Calculated properties

1. CaHfS₃ (calcium hafnium sulfide) (Cmcm): r2SCAN+rVV10 hole effective mass in the heaviest direction 0.86 m_0, separation ΔE between the top valence band and the next lower band at the hole band edge 0.22 eV, smallest splitting between the lowest and next conduction bands near the conduction band minimum 0.40 eV, smallest energy separation to the next band among states near the valence band maximum 0.17 eV, absolute CBM offset between spin channels 0.00 eV, energy separation between the VBM and the opposite-spin valence band edge 0.00 eV
2. TcLaSi (P4/nmm): r2SCAN meta-GGA electron-phonon resistivity at 300 K 75 μΩ·cm
3. Na2AgSb (Cmcm): r2SCAN meta-GGA net magnetic moment μ 0.0 μB/atom
4. V₃K₅F₂₀ (P-1): the Bethe-Salpeter equation (on r2SCAN's bands) Eb^BSE (lowest singlet exciton) 2.822 eV, energy difference ΔE between the first non-dark singlet state and the lowest singlet state 912 meV, energy of the lowest singlet exciton relative to the lowest triplet 161.5 meV
5. Sn₂SeI₂ (R-3m): r2SCAN, averaged at 300 K average hole effective mass 0.26 m_0
6. Al₉Co₂La (P6/mmm): r2SCAN meta-GGA ρ_calc 4.06 g cm⁻³, decomposition energy ΔEd (compound minus competing phases) -13 meV per atom, atomisation energy per atom 4.23 eV atom⁻¹, electronic DOS g(EF) 0.30 per eV per atom
7. Cu₂SO₄ (cuprous sulfate) (Fddd): r2SCAN+D4 ρ_calc 4.32 g cm⁻³, decomposition energy ΔEd (compound minus competing phases) 83 meV per atom; vs observed: density 3.605 g/cm³
8. Si₂ON₂ (disilicon dinitride oxide) (Cmc2₁), gap: HSE06: the Bethe-Salpeter equation (on r2SCAN's bands) Eb^BSE (lowest singlet exciton) 0.550 eV, energy of the lowest singlet exciton relative to the lowest triplet 109.7 meV
9. Pb2SnClF5 (Cm): r2SCAN+rVV10 cell volume per atom 17 Å³/atom
10. Ti₂MgCaO₆ (R3): r2SCAN meta-GGA net magnetic moment μ 0.0 μB/atom
11. Mg₃(BO₃)₂ (magnesium orthoborate) (R-3c): r2SCAN+rVV10, averaged at 300 K average hole effective mass 1.54 m_0
12. Li2CaC6P (P3m1): r2SCAN+rVV10 cell volume per atom 12 Å³/atom
13. silver(I) iodide-IV: HSE06+D3 net magnetic moment μ 0.0 μB/atom
14. GdNi4B4 (P42/n): a learned potential, at 300 K with vibrations, on a structure that the potential relaxed and DFT didn't finite-temperature volume V at room temperature (MLIP, vibrations included) 10.56 Å³/atom
15. Sn₄ZnRu (I4/mcm): r2SCAN meta-GGA enthalpy of formation -0.1 eV atom⁻¹
16. ZrNiAl5 (P4/mmm): DFT (PBEsol) ρ_calc 4.23 g cm⁻³, electronic DOS g(EF) 0.37 per eV per atom
17. Al₂Sr₃Si₄ (P-3m1): isotropic Eliashberg theory in PBEsol superconducting critical temperature Tc from the isotropic Eliashberg equations 3.1 K
18. Al₂MgAs₂S₄ (P-3m1), temperature: 300: Boltzmann equation in PET-MAD, on a structure that the potential relaxed and DFT didn't MLIP-BTE ⟨κ_lat⟩ at room temperature 19.10 W m-1 K-1, largest principal value of the lattice thermal conductivity tensor at room temperature (machine learning interatomic potential, phonon BTE) 28.44 W m-1 K-1, smallest eigenvalue of κ_lat (ML potential, phonon BTE, T = 300 K) 0.44 W m-1 K-1, max/min LTC anisotropy at room temperature (MLIP-BTE) 64.98, average isotopically pure lattice thermal conductivity at room temperature (BTE, machine-learning potential) 19.26 W m-1 K-1, average phonon linewidth-to-frequency ratio at room temperature from the Boltzmann transport equation with a machine-learned interatomic potential 1.0 %
19. GaAuTi (P6₃/mmc): r2SCAN+rVV10 enthalpy of formation -0.5 eV atom⁻¹
20. PdSeO4 (C2/c): r2SCAN+rVV10 net magnetic moment μ 0.0 μB/atom
21. Cu₄BaSe₃ (Cmcm): r2SCAN meta-GGA enthalpy of formation -0.7 eV atom⁻¹
22. ReRbO₂Cl₄ (P1), spin-restricted: r2SCAN+rVV10 theoretical smallest direct gap 1.36 eV
23. CdP₄ (cadmium tetraphosphide) (P2₁/c): r2SCAN+rVV10 theoretical Kane energy at the minimum direct band gap 0.74 eV
24. ZnSc2Te5 (P3m1), wavelength: 1550, thickness: 10: DFT (PBEsol) b* 12, C* 12, solar absorptivity of a planar surface 58 %, light transmittance τv of a layer of thickness 10 nm under daylight illumination 46 %, width of the hyperbolic energy window 0.00 eV, reflectance contrast between polarisations at 1550 nm 13 points